We ran HSE06 with spin–orbit coupling on Ge1 Hf1 Pt1 (space group Pnma, #62) and found that its intrinsic a-axis thermopower at room temperature is 17 uV/K, its intrinsic a-axis thermopower at 600 K is 40 uV/K, its intrinsic a-axis thermopower at 900 K is 43 uV/K, its intrinsic Sbb(300 K) is -29 uV/K, its intrinsic Sbb(600 K) is -42 uV/K and its intrinsic Sbb(900 K) is -46 uV/K.
When Fe1 Ga1 Ni1 O4 (space group Imma, #74) (evaluated at temperature T = 600 K) is calculated with r2SCAN+U, the cubic force at classical thermal amplitudes (% of harmonic) is 23, the percentage of the inverse lifetime of heat-carrying phonons due to four-phonon collisions is 7 and the Wigner coherence term as a percentage of total κL is 6.
We ran HSE06 with spin–orbit coupling on Ag1 Al1 Hg2 S4 (space group I-42m, #121) and found that its undoped Seebeck coefficient at 900 K in the density-of-states scattering model is -797 uV/K.
We ran DFT-r2SCAN on CaO3 (space group Aea2) and found that its Ca root mean square displacement (1D RMSD) at 298 K is 0.099 Å and its O root mean square displacement (1D RMSD) at 298 K is 0.112 Å.
We ran r2SCAN with spin–orbit coupling on electrons in Ag2HfTeO6 (space group R3) and found that its Seebeck coefficient (1e+18 cm⁻³ doping, 900 K) is -501 uV/K, its Seebeck coefficient (1e+19 cm⁻³ doping, 900 K) is -315 uV/K and its Seebeck coefficient (1e+20 cm⁻³ doping, 900 K) is -139 uV/K.
When Al3 Si2 Y2 (space group C2/m, #12) is calculated with DFT-r2SCAN, the phonon cutoff energy is 50 meV.
We ran DFT-r2SCAN on C3 Ca3 Se1 (space group P1, #1) (evaluated at temperature T = 600 K) and found that its frequency at which the normalised accumulated lattice thermal conductivity reaches 50% is 65 cm^-1 and its frequency at which the normalised accumulated lattice thermal conductivity reaches 90% is 197 cm^-1.
When C6H12Li2O12S2 (space group P-1, #2) is calculated with r2SCAN+rVV10 and r2SCAN, the frequency ω of the strongest infrared-active mode is 3084 cm^-1, the infrared intensity IIR of the strongest IR-active phonon is 5200 km/mol, the total infrared absorption intensity is 25064 km/mol and the highest infrared-active longitudinal optical mode frequency is 3703 cm^-1.